First-principles data

| crystal | method | remark | result |
|---|---|---|---|
| 2D heterostructure Sb2Te3/InSe | HSE06 with r²SCAN's spin-orbit shift | - | computed band gap of InSe 2.388 eV; computed band gap of Sb2Te3 0.718 eV |
| Sb(0001) on LaAlO3(11−20) (rhombohedral perovskite structure) | r²SCAN+rVV10 | - | interfacial separation 2.58 Å |
| Ca5Ge3 on diamond(001) | r2SCAN meta-GGA | - | interface energy E_int 4.01 J/m^2 |
| In0.625Ga0.375As–InAs0.3125P0.6875 heterointerface, (001) orientation, at the in-plane lattice constant of InP | HSE06+SOC | - | conduction band lineup (InAs0.3125P0.6875 measured from In0.625Ga0.375As) 0.224 eV; valence band lineup (In0.625Ga0.375As measured from InAs0.3125P0.6875) 0.260 eV; computed band gap of In0.625Ga0.375As 0.536 eV; computed band gap of InAs0.3125P0.6875 1.020 eV |
| Nb2AlC(0001)/BiF3(010) interface | r²SCAN+rVV10 | this method failed a lab check: work of separation | separation work 2.56 J/m^2 |
| RhIn on top of α-Ga2O3(0001) | r²SCAN with HSE06 band edges | this method failed its lab check | Schottky barrier to the conduction band 1.98 eV; Schottky barrier to the valence band 2.64 eV |
| film of InGaSb2(112) [zincblende (110)] on CuInTe2(110), fit 2 | HSE06 hybrid DFT | not checked against measurements | valence band lineup (InGaSb2 measured from CuInTe2) 0.43 eV; conduction band lineup (InGaSb2 measured from CuInTe2) -0.29 eV |
| Ti2C(100)/CaHCl(001) interface | r²SCAN+rVV10 | this method failed a lab check: work of separation | separation work 0.36 J/m^2 |
| Pm-3m LaSn3(111) on Fm-3m Na2S(111) | r²SCAN+rVV10 | - | minimum interfacial distance 3.03 Å; dipole-induced potential shift at the interface 1.38 eV |
| film of BeTe(110) on CuInS2(110), fit 3 | HSE06 hybrid DFT | this method missed its lab check | valence band lineup (BeTe measured from CuInS2) 0.23 eV; conduction band lineup (BeTe measured from CuInS2) 1.42 eV |
| W(110)/C49-type TiSi2(010) interface | r²SCAN+rVV10 | - | interfacial separation 1.93 Å |
| Pd(001)/Si2N2O(110) interface | r²SCAN+rVV10 | - | interfacial separation 1.72 Å |
| film of TbTe(100) on CaS(100) | r²SCAN+rVV10 with HSE06 band edges | this method failed a lab check: a barrier's change between two metals on one substrate; 4f levels left out | Schottky barrier to the conduction band 0.47 eV; Schottky barrier to the valence band 2.93 eV |
| SrGd2O4(001)/cubic C(110) interface | r²SCAN+rVV10 | - | minimum interfacial distance 1.41 Å |
| Sr on top of N-terminated diamond(110) | r²SCAN with HSE06 band edges | this method failed its lab check | Schottky barrier to the conduction band 2.51 eV; Schottky barrier to the valence band 2.79 eV |
| F-43m GaP(110) on R-3 CaSnO3(01-12) | r²SCAN+rVV10 with HSE06 band edges | - | valence band lineup (GaP measured from CaSnO3) 2.99 eV; conduction band lineup (GaP measured from CaSnO3) 0.40 eV |
| Mo3Si on top of Si(110), with Y segregation | r²SCAN with HSE06 band edges | this method failed its lab check | Schottky barrier to the conduction band 0.46 eV; Schottky barrier to the valence band 0.66 eV |
| F-43m AlAs(110) on I-42d CdSiAs2(110), fit 3 | HSE06 hybrid DFT | this method missed its lab check | valence band lineup (AlAs measured from CdSiAs2) -0.29 eV; conduction band lineup (AlAs measured from CdSiAs2) 0.22 eV |
| TiN(001)/CaZrO3(001) interface | r²SCAN+rVV10 with HSE06 band edges | - | Schottky barrier to the conduction band 1.15 eV |
| Co2MnGa(110)/Fe(110) interface | r²SCAN+rVV10 | - | separation work 5.26 J/m^2; minimum interfacial distance 2.38 Å; ΔΦ (Co2MnGa relative to Fe) -0.26 eV |
| film of Sr2Si(100) on BaSiF6(10-10) | r²SCAN+rVV10 with HSE06 band edges | - | valence band lineup (Sr2Si measured from BaSiF6) 8.12 eV; conduction band lineup (Sr2Si measured from BaSiF6) -1.41 eV |
| WSi2(001)/CoGa3(100) interface | r²SCAN+rVV10 | - | separation work 2.82 J/m^2; minimum interfacial distance 2.49 Å |
| a-HfO2 with a crystalline Mo3HfN4 metal gate | r2SCAN meta-GGA | a learned potential made the glass; this method failed its lab check | EWF 3.811 eV |
| Bi(0001)/rutile-type SiO2(110) interface | r²SCAN+rVV10 with HSE06 band edges | - | Schottky barrier to the conduction band 2.88 eV |
| LaAl0.75Lu0.25O3/KTaO3 on LaAl0.75Lu0.25O3(001) | a dielectric-dependent hybrid+SOC | this method failed a lab check: barrier for electrons | conduction band lineup (KTaO3 measured from LaAl0.75Lu0.25O3) -2.589 eV |
| TiPdGe on top of ZnO(000-1) | r2SCAN meta-GGA | - | interface energy E_int -2.63 J/m^2 |
| Pt2Si(100)/PbSe(100) interface | r²SCAN+rVV10 | - | minimum interfacial distance 2.55 Å; dipole-induced potential shift at the interface 1.11 eV |
| I4/mmm Mn2Au(110) on P-1 Fe3Al2Si3(001) | r²SCAN+rVV10 | - | minimum interfacial distance 2.47 Å; dipole-induced potential shift at the interface 0.29 eV |
| film of TaNi3(010) on Cu2CdGeTe4(001) | r²SCAN+rVV10 with HSE06 band edges | this method failed a lab check: a barrier's change between two metals on one substrate | Schottky barrier to the conduction band 0.18 eV; Schottky barrier to the valence band 0.35 eV |
| MoO3(100)/MgSiAs2(001) interface | r²SCAN+rVV10 | - | separation work 1.23 J/m^2; minimum interfacial distance 1.65 Å; dipole-induced potential shift at the interface 2.35 eV |
| film of LaOF(001) on MgCN2(01-12) | r²SCAN+rVV10 with HSE06 band edges | - | valence band lineup (LaOF measured from MgCN2) -0.85 eV; conduction band lineup (LaOF measured from MgCN2) 0.52 eV |
| La(111) on MgCO3(10−14) (calcite structure) | r²SCAN+rVV10 with HSE06 band edges | - | Schottky barrier to the conduction band 1.42 eV |